Task: estimate the optB86b-vdW result for the HfSSe/HfSe2 heterobilayer (HfSSe on top, ordered S-Hf-Se from the bottom) at the midpoint between the AbC AbC and AbC BcA stackings (stacking listed bottom to top, anions in uppercase, layers strained to a common in-plane lattice constant) (remark: not checked against measurements; sensitive to the choice of valence shells).
Answer: stacking energy relative to AbC AbC 27.31 meV per unit cell and interlayer spacing d (between the facing atomic planes) 3.157 angstrom

Q: What does DD-PBE0 on HSE06 geometries give for Ga on In's site next to Ga on In's site in bixbyite In2O3 (Ia-3) (charge +1, spin 1/2, on the In site with 6 O at a mean 2.18 Å and the In site with 6 O at a mean 2.19 Å, about C1 symmetry, nucleus: In with 6 O at 2.12 to 2.31 Å, 2.31 Å from the atom with the most spin) (remark: the isotropic part lacks core polarization)?
A: The A_iso(¹¹⁵In) is -46.8 MHz and the axial hyperfine parameter b for indium-115 (with A∥ = a + 2b) is -2.18 MHz.

Q: What does r2SCAN meta-GGA give for Rh on Hf's site in HfZrO4 (P-1) (an ordered alloy) (remark: this charge state isn't settled)?
A: The distance between Rh and its nearest neighbor O in the +4 charge state is 1.86 angstrom and the off-centre displacement of the Rh atom at charge +4 is 0.43 angstrom.

Task: estimate the rev-vdW-DF2//r2SCAN+rVV10 result for the reaction OH(surface) + HCl(g) → Cl(surface) + H2O(g) on rearranged OH-bearing amorphous Al2O3 slab with 3.6 Cl atoms per nm² in place of OH (simulation cell with a 1.11 nm² cross-section parallel to the surface) (remark: not checked against measurements; a rebuilt layer, which a real surface needn't reach; one patch of a glass that a learned potential made).
Answer: ΔEr averaged over coverage from 0 to this value -0.09 eV and mean reaction energy between 1.8 nm⁻² and this coverage -0.10 eV

Q: What does r2SCAN+rVV10 give for the band of the symmetric Rh-N stretch of N bonded to two C and two Rh (mixed with the motion of the slab's own bonds; one mode per cell) at the reacting site before the step NMe2* + H* → HNMe2 (earlier: HNMe2 dissociates at a bond to H) on bare Rh(111) (1.0 nm² cell) (remark: not checked against measurements)?
A: The surface-normal component of the infrared intensity per cell is 1.3 km/mol.

Q: What does LAK ΔSCF on r2SCAN geometries give for a Zn atom (neighbours O at 1.90, 1.95 and 2.01 Å; H at 1.66 Å; nearest metal Zn at 2.81 Å; 1.66 Å from the defect) at an O vacancy holding one H (charge -1; as H on metal; the missing O was bonded to 4 Zn; nearest metals Zn at 1.7 Å, Zn at 2.0 Å, Zn at 2.3 Å, Zn at 2.7 Å and Zn at 3.3 Å) in amorphous Ga-Zn-O with Ga:Zn = 1:2 (remark: not checked against measurements; a learned potential made the glass; it may ionize in a larger cell; metals trap two of the electrons, and in HSE06 such forms are almost never as stable as charge +1; includes a lasting rearrangement of the glass; without the cell's charged background, about 0.2 eV higher per unit of positive charge)?
A: The Zn 2p core-level binding energy shift relative to the Zn average in the defect-free film is 0.24 eV.

Q: What does LAK on r2SCAN geometries give for an O atom (bonded to 2 In and 2 Zn; 2.95 Å from the defect) at an O vacancy (charge +2; the missing O was bonded to 4 In and 1 Zn; nearest metals Zn at 2.3 Å, In at 2.4 Å, In at 2.4 Å, In at 2.5 Å and In at 2.8 Å) in amorphous In-Zn oxide (In:Zn = 2:1) (remark: such values missed their lab check; a learned potential made the glass; includes a lasting rearrangement of the glass; the sign means little, as η is near 1)?
A: The ¹⁷O NMR quadrupolar coupling parameter C_Q is 1.99 MHz.

Task: estimate the LAK on r2SCAN geometries result for an O atom (bonded to 1 In and 3 Zn at 1.90 to 2.64 Å) in a-InGaZnO (In:Ga:Zn = 5:1:3) (quenched structure 6, no defects) (remark: such values missed their lab check; a learned potential made the glass).
Answer: ¹⁷O NMR quadrupolar coupling parameter C_Q 5.12 MHz